Computed values

crystal  symmetry  system  method  remark  result
monoclinic Ga2O3  -  platinum on the gallium site, 6-fold O-coordinated Ga site, mean distance 2.00 Å, total magnetic moment 1 μB for q = 0 and 0 μB for q = -1  HISS  the host also self-traps holes; such values missed their lab check  vertical emission energy if radiative (hole capture at charge -1) 3.13 eV
m-HfO2  -  carbon on the oxygen site, O site, CN = 3 (Hf), d_avg = 2.08 Å, M = 0 μB (q = +2), 1 μB (q = +1), metastable at q = +2  r²SCAN  one charge is never the lowest (negative U); the spin is unsure; a lower electronic state was found; the host also self-traps holes; such energies were too low in their lab check  vertical emission energy if radiative (hole capture at charge +1) 0.75 eV; vertical photoionization energy (hole release from charge +2) 3.08 eV
diamond cubic Si  Fd-3m  Cl on Si's site, net spin 0 μB at charge +1 and 1 μB at charge 0  r²SCAN  the spin is unsure; may be a broken-symmetry spin state; such energies were too low in their lab check  vertical emission energy if radiative (electron capture at charge +1) 0.22 eV; vertical photoionization energy (electron release from charge 0) 0.42 eV; vertical emission energy if radiative (hole capture at charge 0) 0.36 eV; vertical photoionization energy (hole release from charge +1) 0.56 eV
beta-Si3N4  P63/m  interstitial Si, net spin 0 μB at charge 0 and 1 μB at charge -1  r²SCAN  the spin is unsure; a lower electronic state was found; such energies were too low in their lab check  vertical emission energy if radiative (electron capture at charge 0) 0.19 eV; vertical photoionization energy (electron release from charge -1) 2.88 eV; vertical emission energy if radiative (hole capture at charge -1) 2.11 eV; vertical photoionization energy (hole release from charge 0) 4.79 eV